DFT results

Crystal  Symmetry  Theory  Result
SnInCu2  Pmm2, No. 25  r²SCAN  mean atoms-in-molecules (AIM) charge on Cu -0.20 e; mean atoms-in-molecules (AIM) charge on In 0.25 e; mean atoms-in-molecules (AIM) charge on Sn 0.14 e
Na14Cd2O9  P-3  r²SCAN  mean atoms-in-molecules (AIM) charge on Na 0.83 e; mean atoms-in-molecules (AIM) charge on Cd 0.98 e; mean atoms-in-molecules (AIM) charge on O -1.51 e
Mn3Ag2S6  C2/m, No. 12  r²SCAN  mean atoms-in-molecules (AIM) charge on Ag 0.53 e; mean atoms-in-molecules (AIM) charge on Mn 1.34 e; mean atoms-in-molecules (AIM) charge on S -0.85 e
AlFe3Ta2  P63/mmc, No. 194  r²SCAN  mean atoms-in-molecules (AIM) charge on Ta 0.73 e; mean atoms-in-molecules (AIM) charge on Fe -0.96 e; mean atoms-in-molecules (AIM) charge on Al 1.43 e
C4H4BaO6  P212121, No. 19  r²SCAN+rVV10  mean atoms-in-molecules (AIM) charge on Ba 1.70 e; mean atoms-in-molecules (AIM) charge on H 0.36 e; mean atoms-in-molecules (AIM) charge on C 1.13 e; mean atoms-in-molecules (AIM) charge on O -1.27 e
RuCaBN  P4/nmm, No. 129  r²SCAN  mean atoms-in-molecules (AIM) charge on Ca 1.50 e; mean atoms-in-molecules (AIM) charge on Ru -0.19 e; mean atoms-in-molecules (AIM) charge on B 0.80 e; mean atoms-in-molecules (AIM) charge on N -2.11 e
Rb7O2Br3  I4/mmm, No. 139  r²SCAN+rVV10  mean atoms-in-molecules (AIM) charge on Rb 0.80 e; mean atoms-in-molecules (AIM) charge on O -1.51 e; mean atoms-in-molecules (AIM) charge on Br -0.85 e
NiFeTa4  P4/mcc, No. 124  r²SCAN  mean atoms-in-molecules (AIM) charge on Ta 0.61 e; mean atoms-in-molecules (AIM) charge on Fe -1.17 e; mean atoms-in-molecules (AIM) charge on Ni -1.27 e
PbNa6Br8  Fm-3m, No. 225  r²SCAN+rVV10  mean atoms-in-molecules (AIM) charge on Na 0.88 e; mean atoms-in-molecules (AIM) charge on Pb 1.14 e; mean atoms-in-molecules (AIM) charge on Br -0.80 e
WK2OCl5  I4mm, No. 107  r²SCAN+U+rVV10  mean atoms-in-molecules (AIM) charge on K 0.89 e; mean atoms-in-molecules (AIM) charge on W 2.46 e; mean atoms-in-molecules (AIM) charge on O -0.92 e; mean atoms-in-molecules (AIM) charge on Cl -0.66 e
HfRuSi  P-62m  r²SCAN  mean atoms-in-molecules (AIM) charge on Hf 1.68 e; mean atoms-in-molecules (AIM) charge on Ru -0.99 e; mean atoms-in-molecules (AIM) charge on Si -0.70 e
Cr2FeCsO8  P-3, No. 147  r²SCAN+U  mean atoms-in-molecules (AIM) charge on Cs 0.93 e; mean atoms-in-molecules (AIM) charge on Fe 2.05 e; mean atoms-in-molecules (AIM) charge on Cr 2.22 e; mean atoms-in-molecules (AIM) charge on O -0.93 e